DFT results

Task: estimate the LDA result for C2Cl4N3P in Cmcm (+0.75% biaxial strain in the (010) plane).
Answer: total energy per atom referenced to zero strain 0.174 meV atom⁻¹ and mean in-plane stress σ_∥ (positive = tensile) 0.200 GPa

Q: What does rev-vdW-DF2 give for trigonal Br4Cl2Ge3 in #164 (ε_biax = +3.6% in the (0001) plane, all other strains zero)?
A: The total energy per atom referenced to zero strain is 11.37 meV atom⁻¹ and the mean in-plane stress σ_∥ (positive = tensile) is 1.791 GPa.

Q: What does PET-MAD-S 1.6 (machine-learned potential) give for SC16 AsGa (-1.5% uniaxial strain parallel to [111])?
A: The total energy per atom referenced to zero strain is 1.708 meV atom⁻¹ and the σ_uniaxial (tensile > 0) is -1.754 GPa.

Task: estimate the MACE-MPA-0+D3(BJ) (machine-learned potential) result for B1 BaO (+1.5% shear, axes [001] and [110]).
Answer: total energy per atom referenced to zero strain 0.475 meV atom⁻¹ and σ_shear 0.475 GPa

Q: What does r²SCAN give for trigonal Hg3SSe5Zn3 in #156 (ε_biax = +3.6% in the (0001) plane, all other strains zero)?
A: The total energy per atom referenced to zero strain is 23.44 meV atom⁻¹ and the mean in-plane stress σ_∥ (positive = tensile) is 3.838 GPa.

Task: estimate the EAM (force field) result for Ti2CoCuAl4 in R-3m (+1% biaxial strain in the (11-20) plane).
Answer: total energy per atom referenced to zero strain 0.700 meV atom⁻¹ and mean in-plane stress σ_∥ (positive = tensile) 0.709 GPa

Q: What does CHGNet 0.3.0 (machine-learned potential) give for orthorhombic Cr2IrO8Sb in #65 (-0.75% uniaxial strain parallel to [001])?
A: The total energy per atom referenced to zero strain is 0.469 meV atom⁻¹ and the σ_uniaxial (tensile > 0) is -1.810 GPa.

Task: estimate the SevenNet-0 (machine-learned potential) result for monoclinic NiO4W in #13 ((010) in-plane biaxial strain of -2%).
Answer: total energy per atom referenced to zero strain 5.857 meV atom⁻¹ and mean in-plane stress σ_∥ (positive = tensile) -4.234 GPa

Q: What does SevenNet-0 (machine-learned potential) give for trigonal Cd2Mg6S5Te3 in #156 (ε_biax = +1% in the (0001) plane, all other strains zero)?
A: The total energy per atom referenced to zero strain is 1.731 meV atom⁻¹ and the mean in-plane stress σ_∥ (positive = tensile) is 0.977 GPa.

Q: What does PET-OMAD-S (machine-learned potential) give for Mg3La4Ge in P4/mmm (+1.5% biaxial strain in the (110) plane)?
A: The total energy per atom referenced to zero strain is 2.888 meV atom⁻¹ and the mean in-plane stress σ_∥ (positive = tensile) is 1.063 GPa.

Q: What does EAM (force field) give for tetragonal Cu4Ti3 in #139 (ε_biax = +2.4% in the (001) plane, all other strains zero)?
A: The total energy per atom referenced to zero strain is 10.69 meV atom⁻¹ and the mean in-plane stress σ_∥ (positive = tensile) is 4.541 GPa.

Q: What does PET-OMAD-S (machine-learned potential) give for tetragonal Al2Mg6Sr in #123 ((001) in-plane biaxial strain of -0.75%)?
A: The total energy per atom referenced to zero strain is 0.283 meV atom⁻¹ and the mean in-plane stress σ_∥ (positive = tensile) is -0.264 GPa.

Q: What does PET-OMat-S (machine-learned potential) give for orthorhombic AsBiGa2Sn4 in #39 ((001) in-plane biaxial strain of +2.4%)?
A: The total energy per atom referenced to zero strain is 6.032 meV atom⁻¹ and the mean in-plane stress σ_∥ (positive = tensile) is 1.194 GPa.

Task: estimate the r²SCAN result for trigonal TeTl2 in #164 (ε_biax = +4.5% in the (0001) plane, all other strains zero) (remark: doubtful: two programs disagree under PBEsol).
Answer: total energy per atom referenced to zero strain 20.36 meV atom⁻¹

Task: estimate the r²SCAN result for monoclinic AlGaZn2 in #12 ((001) in-plane biaxial strain of +2.4%) (remark: doubtful).
Answer: total energy per atom referenced to zero strain 4.353 meV atom⁻¹

Task: estimate the MACE-MPA-0 (machine-learned potential) result for cubic Laves phase YCo2 in Fd-3m (-0.8% biaxial strain in the (111) plane).
Answer: total energy per atom referenced to zero strain 0.941 meV atom⁻¹ and mean in-plane stress σ_∥ (positive = tensile) -1.234 GPa

Task: estimate the PET-OMat-S (machine-learned potential) result for monoclinic Al4CuIrNi4 in #8 ((100) in-plane biaxial strain of +3%).
Answer: total energy per atom referenced to zero strain 14.40 meV atom⁻¹ and mean in-plane stress σ_∥ (positive = tensile) 5.953 GPa

Task: estimate the BEEF-vdW result for Ge6Se5Te in C2/m (-1% uniaxial strain along [010]).
Answer: total energy per atom referenced to zero strain 0.576 meV atom⁻¹ and σ_uniaxial (tensile > 0) -0.710 GPa

Q: What does LDA give for cubic CdGeMg in #216 (+0.75% uniaxial strain parallel to [111])?
A: The total energy per atom referenced to zero strain is 0.196 meV atom⁻¹ and the σ_uniaxial (tensile > 0) is 0.384 GPa.

Q: What does SevenNet-0 (machine-learned potential) give for a two-dimensional structure of S2Se2SnZr (both in-plane lattice constants changed by -1%)?
A: The total energy per atom referenced to zero strain is 1.451 meV atom⁻¹ and the average in-plane stress σ_2D (+ tensile, − compressive) is -0.580 N/m.

Q: What does r²SCAN-L give for orthorhombic Al7InN2P6 in #25 (+2.4% uniaxial strain parallel to [010])?
A: The total energy per atom referenced to zero strain is 4.627 meV atom⁻¹ and the σ_uniaxial (tensile > 0) is 3.394 GPa.

Q: What does MEAM (force field) give for Pt2Al in Pmma (+3% biaxial strain in the (001) plane)?
A: The total energy per atom referenced to zero strain is 27.75 meV atom⁻¹ and the mean in-plane stress σ_∥ (positive = tensile) is 10.06 GPa.

Q: What does PBEsol give for tetragonal As2CaNi2 in #129 ((001) in-plane biaxial strain of -4.5%)?
A: The total energy per atom referenced to zero strain is 31.41 meV atom⁻¹ and the mean in-plane stress σ_∥ (positive = tensile) is -6.760 GPa.

Task: estimate the PET-OMat-S (machine-learned potential) result for tetragonal GaGeMn6 in #123 ((100) in-plane biaxial strain of +2%).
Answer: total energy per atom referenced to zero strain 3.076 meV atom⁻¹ and mean in-plane stress σ_∥ (positive = tensile) 2.042 GPa

Q: What does r²SCAN give for trigonal Hg3S2Se2Zn in #156 (+0.5% uniaxial strain parallel to [1-100])?
A: The total energy per atom referenced to zero strain is 0.061 meV atom⁻¹ and the σ_uniaxial (tensile > 0) is 0.185 GPa.

Task: estimate the PBEsol result for CdHgSTe in P3m1 (+0.5% biaxial strain in the (11-20) plane).
Answer: total energy per atom referenced to zero strain 0.222 meV atom⁻¹ and mean in-plane stress σ_∥ (positive = tensile) 0.323 GPa

Q: What does PET-OMat-S (machine-learned potential) give for rhombohedral Ba6Ni5O15 in #155 (ε_biax = +2% in the (10-10) plane, all other strains zero)?
A: The total energy per atom referenced to zero strain is 8.003 meV atom⁻¹ and the mean in-plane stress σ_∥ (positive = tensile) is 4.246 GPa.

Task: estimate the SevenNet-0 (machine-learned potential) result for monoclinic Mo2Nb2TaW6 in #8 ((100) in-plane biaxial strain of -3%).
Answer: total energy per atom referenced to zero strain 19.96 meV atom⁻¹ and mean in-plane stress σ_∥ (positive = tensile) -6.148 GPa

Q: What does PET-MAD-S 1.6 (machine-learned potential) give for InAl3Sb3As in P3m1 (+2% biaxial strain in the (11-20) plane)?
A: The total energy per atom referenced to zero strain is 7.350 meV atom⁻¹ and the mean in-plane stress σ_∥ (positive = tensile) is 2.007 GPa.

Q: What does PBEsol give for cubic CoCr3 in #223 (-1.6% uniaxial strain parallel to [001])?
A: The total energy per atom referenced to zero strain is 3.948 meV atom⁻¹ and the σ_uniaxial (tensile > 0) is -7.286 GPa.

Q: What does PBEsol give for MgBi2O6 in P42/mnm (-1% biaxial strain in the (001) plane)?
A: The total energy per atom referenced to zero strain is 1.911 meV atom⁻¹ and the mean in-plane stress σ_∥ (positive = tensile) is -2.101 GPa.

Q: What does PBEsol give for cubic CsN4RbV2 in #216 ((001) in-plane biaxial strain of -1.2%)?
A: The total energy per atom referenced to zero strain is 1.925 meV atom⁻¹ and the mean in-plane stress σ_∥ (positive = tensile) is -1.458 GPa.